Relaxed structures from a DFT study of the ligand transfer F* + BBr3 → Br* + BFBr2, which hands Br to a top Zr atom (originally bonded to 6 F) on β-ZrF4(-111)

They can include metastable forms and reference structures, such as a clean host or a free molecule. Learned potentials proposed many of the starting structures, and made any amorphous part.

A slab (BBr3F108Zr27), relaxed in r2SCAN+rVV10 with the first 40 atoms held:
139
Lattice="12.5928 0 0 -5.6259 14.2797 0 0 0 27.5" pbc="T T F"
F 6.562 5.092 6
F 6.148 13.282 6.017
F -0.37 8.184 6.238
F 1.135 10.67 6.421
F 6.27 8.835 6.526
F -0.159 4.394 6.559
F 0.443 13.901 6.705
F 3.51 0.959 6.776
F 0.489 1.557 6.794
F 4.364 11.042 6.801
F -3.847 11.376 6.829
F 8.179 2.036 6.931
F 2.119 6.652 6.933
F -2.265 6.295 7.135
F 5.268 2.695 7.272
Zr 12.093 0.12 7.498
Zr 0.02 9.569 7.461
F -1.667 10.677 7.642
F 10.385 1.208 7.726
Zr 5.885 4.556 7.659
F 4.163 5.598 7.713
Zr 5.387 9.849 7.846
Zr 4.942 0.502 7.925
Zr -1.109 5.087 8.024
F 9.955 3.728 8.215
F 3.912 8.376 8.154
F -2.123 13.208 8.306
F -4.617 13.315 8.34
F 6.993 10.913 8.529
F 7.528 3.866 8.616
F 1.436 8.527 8.563
Zr -3.421 11.593 8.655
F 5.202 13.104 8.728
Zr 8.681 2.07 8.759
F 0.542 6.084 8.799
Zr 2.582 6.747 8.757
F -1.248 8.412 8.835
F 6.688 1.378 8.873
F 6.454 6.139 8.859
F 0.396 10.797 9.154
F 6.279 8.6 9.334
F -0.31 3.615 9.391
F -3.409 9.6 9.385
F 8.808 0.093 9.453
F -0.16 0.977 9.477
F 4.009 1.603 9.524
F 4.386 10.831 9.527
F 0.048 13.411 9.458
F 5.025 4.007 9.575
F 2.649 4.796 9.672
F -1.968 6.068 9.753
F 4.33 6.82 10.071
F 8.287 7.266 10.125
F 10.352 2.131 10.225
F -1.771 11.545 10.176
F 2.137 12.143 10.18
F 1.703 2.554 10.445
Zr -2.424 7.99 10.408
Zr 4.064 12.685 10.369
F -4.303 12.02 10.597
Zr 6.245 7.146 10.716
F 7.932 2.639 10.803
Zr 3.624 3.185 10.764
F 1.869 7.263 10.811
Zr 0.126 11.916 10.836
Zr -0.322 2.306 11
F -0.491 7.863 11.137
F 5.932 12.793 11.125
F 6.825 5.177 11.212
F 0.77 9.938 11.437
F 5.592 2.831 11.65
F 5.617 8.987 11.593
F -0.83 4.241 11.732
F -2.526 9.37 11.81
F -0.471 13.787 11.832
F 0.298 0.473 11.864
F 3.681 14.06 11.891
F 4.007 11.326 11.979
F 3.499 1.67 12.113
F 9.249 4.275 12.127
F -2.563 6.706 12.12
F 3.5 4.614 12.163
F 3.096 8.956 12.206
F -3.105 13.577 12.262
F 5.056 6.65 12.411
F 7.455 7.425 12.399
Zr 7.281 3.645 12.48
Zr 1.054 8.182 12.489
F -1.009 11.44 12.538
F 1.443 12.109 12.496
Zr 7.551 12.765 12.505
F 10.897 1.925 12.61
F 0.924 2.713 12.768
F -3.782 11.167 13.06
F 6.269 11.156 13.11
F -0.144 6.55 13.2
Zr -1.775 5.158 13.324
Zr 4.721 9.734 13.264
F 8.12 2.011 13.409
F 2.319 6.711 13.391
Zr 4.08 0.035 13.492
F -0.744 8.915 13.545
F 5.568 13.607 13.598
F 5.559 4.249 13.655
Zr 9.81 0.683 13.849
F 7.803 5.212 13.809
F 1.557 9.657 13.957
Zr -2.13 10.404 14
Zr 4.07 5.762 14.052
F 9.104 8.768 14.076
F 5.063 1.5 14.228
F 6.452 8.912 14.222
F 2.429 1.131 14.298
F -0.09 4.355 14.301
F 4.108 8.149 14.33
F -4.726 13.236 14.309
F 2.841 13.465 14.285
F 10.082 3.762 14.435
F 0.234 13.365 14.352
F 2.787 4.026 14.451
Zr 7.793 7.253 14.501
F 3.614 10.95 14.478
F -2.162 12.643 14.465
F 9.805 6.406 14.632
Zr 1.545 11.749 14.562
Zr 1.182 2.737 14.837
F 5.915 6.442 14.847
F -0.396 1.624 14.876
F -0.281 10.959 14.985
F 9.678 1.113 15.663
F -2.644 10.383 15.808
F 3.594 5.964 15.856
F 7.908 7.498 16.352
F 1.894 11.933 16.395
Br 0.552 4.266 17.044
Br 2.332 1.604 17.087
B 1.779 3.179 18.418
F 2.855 3.9 18.68
Br 0.731 2.51 19.906

A slab (BBr3F108Zr27), relaxed in r2SCAN+rVV10 with the first 40 atoms held:
139
Lattice="12.5928 0 0 -5.6259 14.2797 0 0 0 27.5" pbc="T T F"
F 6.562 5.092 6
F 6.148 13.282 6.017
F -0.37 8.184 6.238
F 1.135 10.67 6.421
F 6.27 8.835 6.526
F -0.159 4.394 6.559
F 0.443 13.901 6.705
F 3.51 0.959 6.776
F 0.489 1.557 6.794
F 4.364 11.042 6.801
F -3.847 11.376 6.829
F 8.179 2.036 6.931
F 2.119 6.652 6.933
F -2.265 6.295 7.135
F 5.268 2.695 7.272
Zr 12.093 0.12 7.498
Zr 0.02 9.569 7.461
F -1.667 10.677 7.642
F 10.385 1.208 7.726
Zr 5.885 4.556 7.659
F 4.163 5.598 7.713
Zr 5.387 9.849 7.846
Zr 4.942 0.502 7.925
Zr -1.109 5.087 8.024
F 9.955 3.728 8.215
F 3.912 8.376 8.154
F -2.123 13.208 8.306
F -4.617 13.315 8.34
F 6.993 10.913 8.529
F 7.528 3.866 8.616
F 1.436 8.527 8.563
Zr -3.421 11.593 8.655
F 5.202 13.104 8.728
Zr 8.681 2.07 8.759
F 0.542 6.084 8.799
Zr 2.582 6.747 8.757
F -1.248 8.412 8.835
F 6.688 1.378 8.873
F 6.454 6.139 8.859
F 0.396 10.797 9.154
F 6.282 8.591 9.33
F -0.284 3.622 9.377
F -3.407 9.603 9.399
F 8.811 0.096 9.46
F -0.175 0.952 9.477
F 4.397 10.833 9.533
F 0.052 13.414 9.463
F 4.046 1.561 9.575
F 5.014 3.987 9.57
F 2.643 4.789 9.676
F -1.961 6.07 9.757
F 4.332 6.815 10.073
F 8.296 7.258 10.125
F 10.352 2.157 10.183
F -1.765 11.545 10.172
F 2.146 12.143 10.178
F 1.729 2.494 10.369
Zr -2.419 7.989 10.415
Zr 4.074 12.693 10.378
F -4.273 12.046 10.611
Zr 6.25 7.139 10.718
F 7.931 2.64 10.806
Zr 3.615 3.171 10.767
F 1.869 7.264 10.804
Zr 0.132 11.92 10.833
Zr -0.318 2.312 10.962
F -0.486 7.866 11.145
F 5.956 12.78 11.111
F 6.809 5.166 11.224
F 0.781 9.942 11.435
F 5.629 8.987 11.586
F 5.588 2.815 11.656
F -0.848 4.259 11.728
F -2.519 9.365 11.826
F -0.485 13.798 11.846
F 0.306 0.486 11.871
F 3.727 14.069 11.893
F 4.014 11.332 11.987
F 9.24 4.284 12.133
F 3.516 4.626 12.141
F -2.551 6.704 12.132
F 3.455 1.72 12.205
F 3.11 8.955 12.185
F -3.096 13.625 12.314
F 5.059 6.665 12.422
F 7.466 7.438 12.394
F 10.882 1.936 12.53
Zr 7.284 3.623 12.492
Zr 1.071 8.187 12.486
F -1.005 11.438 12.531
F 1.447 12.126 12.488
Zr 7.559 12.772 12.512
F 0.919 2.791 12.642
F 6.299 11.143 13.098
F -3.754 11.186 13.082
F -0.129 6.521 13.199
Zr -1.767 5.155 13.331
Zr 4.73 9.736 13.254
F 8.169 1.994 13.399
F 2.333 6.722 13.371
Zr 4.111 0.047 13.526
F -0.717 8.904 13.553
F 5.583 13.56 13.572
F 5.549 4.242 13.659
F 7.787 5.235 13.779
Zr 9.9 0.709 13.868
F 1.591 9.677 13.938
Zr 4.069 5.748 14.043
Zr -2.104 10.4 14.003
F 9.121 8.761 14.101
F 5.145 1.515 14.203
F 6.46 8.909 14.225
F 4.105 8.182 14.334
F -4.71 13.269 14.313
F 0.265 13.38 14.349
F 2.889 13.485 14.279
F 10.1 3.71 14.401
F 2.741 4.036 14.402
F -0.098 4.352 14.432
F 2.511 1.154 14.534
Zr 7.783 7.252 14.499
F 3.647 10.967 14.482
Zr 1.594 11.771 14.55
F -2.127 12.653 14.483
F 9.796 6.375 14.643
F -0.46 1.559 14.671
Zr 1.156 2.703 14.737
F 5.898 6.446 14.854
F -0.241 10.975 14.955
F 9.737 1.065 15.696
F 3.533 5.999 15.824
F -2.593 10.382 15.817
F 7.91 7.472 16.355
F 1.908 11.922 16.398
Br 7.547 3.549 16.535
F 1.2 2.957 16.601
B 6.153 2.35 17.044
Br 4.383 2.999 17.254
Br 6.564 0.533 17.372

A slab (BBr3F108Zr27), relaxed in r2SCAN+rVV10 with the first 40 atoms held:
139
Lattice="12.5928 0 0 -5.6259 14.2797 0 0 0 27.5" pbc="T T F"
F 6.562 5.092 6
F 6.148 13.282 6.017
F -0.37 8.184 6.238
F 1.135 10.67 6.421
F 6.27 8.835 6.526
F -0.159 4.394 6.559
F 0.443 13.901 6.705
F 3.51 0.959 6.776
F 0.489 1.557 6.794
F 4.364 11.042 6.801
F -3.847 11.376 6.829
F 8.179 2.036 6.931
F 2.119 6.652 6.933
F -2.265 6.295 7.135
F 5.268 2.695 7.272
Zr 12.093 0.12 7.498
Zr 0.02 9.569 7.461
F -1.667 10.677 7.642
F 10.385 1.208 7.726
Zr 5.885 4.556 7.659
F 4.163 5.598 7.713
Zr 5.387 9.849 7.846
Zr 4.942 0.502 7.925
Zr -1.109 5.087 8.024
F 9.955 3.728 8.215
F 3.912 8.376 8.154
F -2.123 13.208 8.306
F -4.617 13.315 8.34
F 6.993 10.913 8.529
F 7.528 3.866 8.616
F 1.436 8.527 8.563
Zr -3.421 11.593 8.655
F 5.202 13.104 8.728
Zr 8.681 2.07 8.759
F 0.542 6.084 8.799
Zr 2.582 6.747 8.757
F -1.248 8.412 8.835
F 6.688 1.378 8.873
F 6.454 6.139 8.859
F 0.396 10.797 9.154
F 6.277 8.591 9.331
F -0.289 3.621 9.378
F -3.408 9.603 9.399
F 8.814 0.097 9.464
F -0.179 0.945 9.479
F 4.399 10.833 9.535
F 0.046 13.423 9.48
F 4.037 1.572 9.56
F 5.002 3.999 9.559
F 2.634 4.793 9.672
F -1.963 6.07 9.758
F 4.332 6.816 10.073
F 8.292 7.264 10.132
F 10.351 2.159 10.184
F -1.765 11.541 10.172
F 2.148 12.146 10.181
F 1.719 2.497 10.367
Zr -2.419 7.99 10.413
Zr 4.076 12.692 10.382
F -4.267 12.053 10.613
Zr 6.248 7.137 10.718
F 7.931 2.632 10.813
Zr 3.609 3.175 10.763
F 1.869 7.256 10.808
Zr 0.133 11.916 10.837
Zr -0.319 2.306 10.961
F -0.487 7.88 11.143
F 5.958 12.778 11.12
F 6.807 5.166 11.231
F 0.821 9.936 11.423
F 5.579 2.84 11.623
F 5.657 8.989 11.597
F -0.857 4.251 11.728
F -2.532 9.353 11.833
F 0.316 0.483 11.872
F -0.516 13.755 11.876
F 3.733 14.07 11.897
F 4.017 11.325 11.991
F 9.22 4.3 12.138
F 3.501 4.634 12.138
F -2.551 6.705 12.132
F 3.452 1.72 12.183
F 3.132 8.938 12.188
F -3.086 13.628 12.336
F 5.051 6.672 12.418
F 7.466 7.395 12.409
F 10.889 1.926 12.53
Zr 7.268 3.614 12.492
Zr 1.073 8.189 12.483
F -0.979 11.372 12.518
F 1.45 12.128 12.494
Zr -5.023 12.77 12.513
F 0.91 2.794 12.648
F 6.295 11.149 13.115
F -3.761 11.171 13.078
F -0.131 6.504 13.178
Zr -1.77 5.155 13.322
Zr 4.738 9.73 13.26
F 8.176 2.011 13.413
F 2.32 6.725 13.394
Zr 4.115 0.063 13.563
F -0.711 8.886 13.556
F 5.592 13.574 13.588
F 5.529 4.246 13.654
F 7.78 5.175 13.847
Zr 9.896 0.713 13.872
F 1.601 9.669 13.933
F 5.29 1.529 13.988
Zr 4.064 5.756 14.038
Zr -2.102 10.39 14.002
F 9.118 8.75 14.107
F 6.465 8.9 14.225
F 4.108 8.169 14.346
F -4.702 13.264 14.316
F 2.901 13.482 14.277
F 10.121 3.696 14.388
F 2.739 4.039 14.405
F -2.109 12.595 14.441
F 0.276 13.374 14.37
F 2.512 1.191 14.477
F -0.092 4.369 14.467
Zr 7.789 7.234 14.504
F 3.652 10.957 14.493
F 9.796 6.368 14.64
Zr 1.597 11.765 14.554
F -0.471 1.574 14.702
Zr 1.143 2.724 14.742
F 5.902 6.442 14.847
F -0.228 10.954 14.962
F 9.69 1.101 15.693
F 3.585 5.942 15.845
F -2.585 10.368 15.822
F 7.901 7.468 16.359
F 1.91 11.964 16.395
F 1.327 2.865 16.615
Br 4.579 0.556 16.866
Br -4.083 13.683 17.404
B 3.024 0.41 17.991
Br 3.05 1.274 19.669

A slab (BrF107Zr27), relaxed in r2SCAN+rVV10 with the first 40 atoms held:
135
Lattice="12.5928 0 0 -5.6259 14.2797 0 0 0 27.5" pbc="T T F"
F 6.562 5.092 6
F 6.148 13.282 6.017
F -0.37 8.184 6.238
F 1.135 10.67 6.421
F 6.27 8.835 6.526
F -0.159 4.394 6.559
F 0.443 13.901 6.705
F 3.51 0.959 6.776
F 0.489 1.557 6.794
F 4.364 11.042 6.801
F -3.847 11.376 6.829
F 8.179 2.036 6.931
F 2.119 6.652 6.933
F -2.265 6.295 7.135
F 5.268 2.695 7.272
Zr 12.093 0.12 7.498
Zr 0.02 9.569 7.461
F -1.667 10.677 7.642
F 10.385 1.208 7.726
Zr 5.885 4.556 7.659
F 4.163 5.598 7.713
Zr 5.387 9.849 7.846
Zr 4.942 0.502 7.925
Zr -1.109 5.087 8.024
F 9.955 3.728 8.215
F 3.912 8.376 8.154
F -2.123 13.208 8.306
F -4.617 13.315 8.34
F 6.993 10.913 8.529
F 7.528 3.866 8.616
F 1.436 8.527 8.563
Zr -3.421 11.593 8.655
F 5.202 13.104 8.728
Zr 8.681 2.07 8.759
F 0.542 6.084 8.799
Zr 2.582 6.747 8.757
F -1.248 8.412 8.835
F 6.688 1.378 8.873
F 6.454 6.139 8.859
F 0.396 10.797 9.154
F 6.278 8.593 9.333
F -0.284 3.621 9.377
F -3.406 9.603 9.398
F 8.81 0.095 9.46
F -0.17 0.953 9.475
F 4.397 10.833 9.533
F 0.052 13.415 9.464
F 4.04 1.563 9.57
F 5.016 3.987 9.57
F 2.645 4.788 9.674
F -1.962 6.072 9.757
F 4.332 6.815 10.073
F 8.293 7.266 10.134
F 10.354 2.156 10.176
F -1.765 11.545 10.172
F 2.146 12.142 10.178
F 1.725 2.5 10.378
Zr -2.417 7.991 10.415
Zr 4.073 12.692 10.381
F -4.275 12.041 10.611
Zr 6.247 7.141 10.72
F 7.938 2.64 10.807
Zr 3.617 3.17 10.765
F 1.871 7.261 10.808
Zr 0.132 11.921 10.833
Zr -0.32 2.309 10.963
F -0.482 7.877 11.144
F 5.954 12.767 11.115
F 6.801 5.166 11.226
F 0.793 9.947 11.436
F 5.644 8.986 11.599
F 5.59 2.81 11.654
F -0.845 4.258 11.726
F -2.521 9.366 11.828
F -0.493 13.797 11.846
F 0.292 0.48 11.871
F 3.735 14.075 11.892
F 4.011 11.327 11.989
F 9.232 4.307 12.13
F 3.516 4.628 12.137
F -2.542 6.71 12.132
F 3.456 1.715 12.194
F 3.12 8.944 12.189
F -3.107 13.622 12.31
F 5.05 6.668 12.422
F 7.465 7.399 12.406
F 10.869 1.943 12.519
Zr 7.286 3.627 12.487
Zr 1.074 8.191 12.488
F -1.004 11.433 12.528
F 1.443 12.14 12.489
Zr 7.555 12.767 12.515
F 0.911 2.776 12.657
F 6.293 11.142 13.111
F -3.758 11.179 13.081
F -0.123 6.523 13.193
Zr -1.76 5.158 13.327
Zr 4.729 9.733 13.265
F 8.16 2.011 13.412
F 2.332 6.721 13.387
Zr 4.1 0.046 13.524
F -0.715 8.903 13.554
F 5.579 13.562 13.583
F 5.545 4.233 13.656
F 7.786 5.187 13.839
Zr 9.905 0.721 13.872
F 1.594 9.682 13.934
Zr 4.065 5.735 14.036
Zr -2.104 10.397 14.002
F 9.118 8.756 14.101
F 5.092 1.517 14.233
F 6.464 8.899 14.224
F -4.716 13.256 14.317
F 2.892 13.498 14.273
F 10.112 3.706 14.388
F 2.731 4.016 14.385
F -0.09 4.356 14.427
F 4.103 8.184 14.353
F 0.26 13.394 14.355
F 2.473 1.148 14.504
Zr 7.787 7.241 14.505
F 3.645 10.971 14.487
F -2.132 12.646 14.478
F 9.8 6.376 14.637
Zr 1.593 11.785 14.552
F -0.484 1.566 14.658
Zr 1.142 2.702 14.75
F 5.898 6.439 14.843
F -0.239 10.979 14.951
F 9.696 1.114 15.689
F 3.577 5.923 15.838
F -2.587 10.373 15.817
F 7.9 7.472 16.359
F 1.902 11.974 16.392
Br 1.24 2.954 17.216

A slab (BBr3F108Zr27), relaxed in r2SCAN+rVV10 with the first 40 atoms held:
139
Lattice="12.5928 0 0 -5.6259 14.2797 0 0 0 27.5" pbc="T T F"
F 6.562 5.092 6
F 6.148 13.282 6.017
F -0.37 8.184 6.238
F 1.135 10.67 6.421
F 6.27 8.835 6.526
F -0.159 4.394 6.559
F 0.443 13.901 6.705
F 3.51 0.959 6.776
F 0.489 1.557 6.794
F 4.364 11.042 6.801
F -3.847 11.376 6.829
F 8.179 2.036 6.931
F 2.119 6.652 6.933
F -2.265 6.295 7.135
F 5.268 2.695 7.272
Zr 12.093 0.12 7.498
Zr 0.02 9.569 7.461
F -1.667 10.677 7.642
F 10.385 1.208 7.726
Zr 5.885 4.556 7.659
F 4.163 5.598 7.713
Zr 5.387 9.849 7.846
Zr 4.942 0.502 7.925
Zr -1.109 5.087 8.024
F 9.955 3.728 8.215
F 3.912 8.376 8.154
F -2.123 13.208 8.306
F -4.617 13.315 8.34
F 6.993 10.913 8.529
F 7.528 3.866 8.616
F 1.436 8.527 8.563
Zr -3.421 11.593 8.655
F 5.202 13.104 8.728
Zr 8.681 2.07 8.759
F 0.542 6.084 8.799
Zr 2.582 6.747 8.757
F -1.248 8.412 8.835
F 6.688 1.378 8.873
F 6.454 6.139 8.859
F 0.396 10.797 9.154
F 6.274 8.591 9.335
F -0.285 3.623 9.378
F -3.406 9.603 9.398
F 8.809 0.095 9.46
F -0.168 0.955 9.475
F 4.398 10.833 9.533
F 0.054 13.414 9.462
F 4.037 1.566 9.567
F 5.014 3.991 9.569
F 2.645 4.791 9.676
F -1.964 6.072 9.757
F 4.331 6.814 10.076
F 8.291 7.269 10.139
F 10.355 2.155 10.173
F -1.765 11.546 10.171
F 2.147 12.14 10.179
F 1.724 2.505 10.381
Zr -2.416 7.991 10.415
Zr 4.073 12.693 10.38
F -4.275 12.041 10.611
Zr 6.244 7.139 10.723
F 7.941 2.641 10.807
Zr 3.617 3.172 10.766
F 1.872 7.26 10.809
Zr 0.132 11.919 10.832
Zr -0.32 2.31 10.963
F -0.481 7.873 11.144
F 5.954 12.767 11.114
F 6.802 5.166 11.224
F 0.791 9.945 11.436
F 5.59 2.808 11.644
F 5.642 8.983 11.6
F -0.845 4.258 11.728
F -2.514 9.372 11.823
F -0.493 13.795 11.841
F 0.29 0.479 11.87
F 3.735 14.073 11.892
F 4.011 11.327 11.988
F 9.23 4.314 12.133
F 3.501 4.621 12.149
F -2.54 6.714 12.134
F 3.451 1.714 12.191
F 3.118 8.946 12.188
F -3.105 13.622 12.305
F 5.043 6.664 12.433
F 7.461 7.393 12.409
F 10.865 1.943 12.514
Zr 7.284 3.625 12.488
Zr 1.077 8.19 12.488
F -1.005 11.435 12.528
F 1.441 12.14 12.488
Zr 7.554 12.767 12.513
F 0.908 2.771 12.662
F 6.295 11.142 13.111
F -3.759 11.182 13.082
F -0.118 6.52 13.196
Zr -1.76 5.158 13.329
Zr 4.728 9.736 13.264
F 8.163 2.012 13.413
F 2.34 6.721 13.39
Zr 4.1 0.043 13.516
F 5.542 4.245 13.627
F -0.714 8.9 13.553
F 5.577 13.556 13.583
F 7.78 5.184 13.847
Zr 9.908 0.721 13.873
F 1.593 9.684 13.933
Zr -2.105 10.392 13.996
Zr 4.065 5.732 14.051
F 9.119 8.751 14.081
F 5.133 1.516 14.176
F 6.463 8.896 14.218
F -4.711 13.272 14.311
F 2.889 13.499 14.274
F 10.111 3.706 14.387
F 2.721 4.029 14.411
F -0.09 4.353 14.431
F 4.099 8.197 14.357
F 0.257 13.392 14.361
F 2.497 1.161 14.514
Zr 7.785 7.24 14.505
F 3.645 10.976 14.485
F -2.133 12.648 14.476
F -0.49 1.558 14.646
F 9.797 6.374 14.638
Zr 1.592 11.786 14.552
Zr 1.138 2.697 14.755
F 5.895 6.438 14.864
F -0.242 10.977 14.949
F 9.689 1.112 15.689
F 3.551 5.973 15.85
F -2.593 10.365 15.811
F 7.932 7.541 16.347
F 1.904 11.962 16.393
Br 5.266 3.185 16.779
Br 1.181 2.913 17.221
B 4.883 4.544 18.076
Br 6.166 5.866 18.516
F 3.726 4.532 18.677
